Computed values

crystal & space group & method & m*_DOS (electrons) [m₀] & effective density of states in the conduction band at 300 K [cm⁻³] & CB1–CB2 separation [eV] & valence-band hole effective mass [m₀] & hole DOS effective mass [m₀] & VB effective density of states at 300 K [cm⁻³] \\
\hline
Na2O3Re & P6_3/mcm & DFT-r2SCAN & 8.7 & 6.4e+20 & 0.28 & 3.5 & 7.0 & 4.7e+20 \\
LiHgAs & Fddd & DFT-r2SCAN & 0.35 & 5.1e+18 & 0.95 & 0.67 & 1.0 & 2.7e+19 \\